[r2SCAN molecular dynamics] monolayer of WS2, one impact of a neutral 25 eV Ar atom, incident along the normal, aimed at a point 0.1 Å from the middle of the widest gap between the top atoms, on a line that passes 1.73 Å from S at the top and 1.87 Å from S at the top, slab at 0 K, at the moment of the greatest force on the projectile (remark: one trajectory, not a mean): F_net on the projectile = 14.5 eV/Å, r_NN(projectile–S) = 2.01 angstrom, projectile depth below the topmost host atom (negative if above) = -0.69 angstrom, projectile's kinetic energy = 12.07 eV
[r2SCAN molecular dynamics] clean β-Si3N4 (0001) surface after reconstruction, one impact of a neutral 15 eV Ar atom, 0° incidence, aimed 0.1 Å from the midpoint of the widest opening between the uppermost atoms, line of flight 0.24 Å from a N atom lying 1.7 Å beneath the top and 1.54 Å from a Si atom lying 1.9 Å beneath the top, T_slab = 0 K, at the force maximum on the projectile (remark: one trajectory, not a mean): F_net on the projectile = 16.5 eV/Å, r_NN(projectile–N) = 1.90 angstrom, projectile depth below the topmost host atom (negative if above) = 0.11 angstrom, projectile's kinetic energy = 6.51 eV
[r2SCAN molecular dynamics] bare Si0.5Ge0.5(100), with buckled dimers (p(2×2)), one impact of a neutral 5 eV H atom, incident along the normal, on a line that passes 0.80 Å from Ge at the top and 1.81 Å from Ge 1.5 Å below the top, slab at 0 K, at the moment of the greatest force on the projectile (remark: one trajectory, not a mean): F_net on the projectile = 26.5 eV/Å, r_NN(projectile–Ge) = 1.04 angstrom, projectile depth below the topmost host atom (negative if above) = -0.66 angstrom, projectile's kinetic energy = 2.51 eV
[r2SCAN molecular dynamics] Si(100)-(2×1) with H-saturated dimers (1 H on each dimer Si), one impact of a neutral 50 eV Ar atom, incident at 55° from the normal, on a line that passes 1.07 Å from H 1.4 Å above the top and 1.85 Å from Si at the top, slab at 0 K, at the moment of the greatest force on the projectile (remark: one trajectory, not a mean): F_net on the projectile = 39.9 eV/Å, r_NN(projectile–Si) = 1.50 angstrom, projectile depth below the topmost host atom (negative if above) = -0.08 angstrom, projectile's kinetic energy = 17.41 eV
[r2SCAN molecular dynamics] hydroxylated monoclinic HfO2(-111), with 2.3 terminal OH and 2.3 bridging OH per nm², one impact of a neutral 50 eV Ar atom, incident along the normal, aimed at a point 0.1 Å from the highest Hf atom, on a line that passes 1.78 Å from O 0.7 Å below the top and 0.10 Å from Hf 1.7 Å below the top, slab at 0 K, at the moment of the greatest force on the projectile (remark: the pseudopotentials make the closest collision's repulsion too high; one trajectory, not a mean): F_net on the projectile = 147.2 eV/Å, r_NN(projectile–Hf) = 1.38 angstrom, projectile depth below the topmost host atom (negative if above) = 0.41 angstrom
[r2SCAN molecular dynamics] bare amorphous InGaZnO4, one impact of a neutral 25 eV H atom, 0 K slab, normal-incidence trajectory whose line lies 0.86 Å from O 2.0 Å under the top and 1.02 Å from Zn 2.0 Å under the top, taken at the projectile's force maximum (remark: one trajectory, not a mean; a learned potential made the glass): F_net on the projectile = 14.0 eV/Å, r_NN(projectile–O) = 0.93 angstrom, projectile's kinetic energy = 21.30 eV